Computed values

[ωB97X-D3(BJ)] reaction of Al(CH₃O)₂F with CH₃OH to form Al(CH₃O)₃ and HF in the gas phase: Al-F distance (reacting bond in the first reactant) = 1.65 Å, Al-F Mayer bond order (reacting bond in the first reactant) = 1.10, Hirshfeld charge on the Al in the first reactant = 0.75 e, H-O distance (reacting bond in the second reactant) = 0.96 Å, H-O Mayer bond order (reacting bond in the second reactant) = 0.98